DFT results

gold (Au) [Fm-3m], substrate-free layer, 0.71 nm thick, parallel to the (111) plane, 3 atomic layers thick, top surface covered by an ordered oxygen overlayer at 6.8 atoms nm⁻²
functional: DFT (r2SCAN)
remark: partly reconstructed from the ideal cut; the adsorbed layer is unstable against desorbing as molecules
Fermi-level DOS normalized per conductor atom: 0.301 states/(eV atom)

Pd2Al3 [P-3m1], free-standing 1.2 nm diameter [2-1-10] nanowire, 30 atoms per repeat, as Al18Pd12
functional: PBEsol + non-self-consistent spin-orbit coupling on rescaled r2SCAN geometries
g(EF), electronic density of states per atom at the Fermi level: 0.354 states/(eV atom)

elemental ruthenium (Ru) [P6_3/mmc], sulfur atoms randomly occupying ruthenium lattice sites, defect-to-lattice-site ratio 3.1:100
functional: DFT (PBEsol)
g(EF), electronic density of states per atom at the Fermi level: 0.82 states/(eV atom)

niobium disilicide (NbSi2) [P6_222], substrate-free layer, 1.13 nm thick, parallel to the (10-11) plane, atomic layers: 29, termination: Si on both faces, as-cut spacing to next Si layer: 0.67 Å
functional: PBEsol + non-self-consistent spin-orbit coupling on rescaled r2SCAN geometries
remark: partly reconstructed from the ideal cut
g(EF), electronic density of states per atom at the Fermi level: 0.347 states/(eV atom)